First-principles data

crystal, space group, system, functional, net magnetic moment μ [μB/atom]
Al5Mn2Sc, #139, "(100)-oriented surface, slab thickness = 5.9 Å", r2SCAN, 0.87